HSE06 gives O-vacancy defect near the interface of an amorphous HfO<sub>2</sub> film on amorphous SiO<sub>2</sub> (d<sub>int</sub> = 0.8 Å (in a-SiO<sub>2</sub>, from interface #1)) (remark: one site in one model; a metastable level; a nearby site is lower; a lower state of another sort isn't counted; includes a wider rearrangement of the stack; an unsure charge correction; this method missed its lab check) a (-1/-2) charge transition level above the VBM of amorphous HfO<sub>2</sub> of 4.10 eV.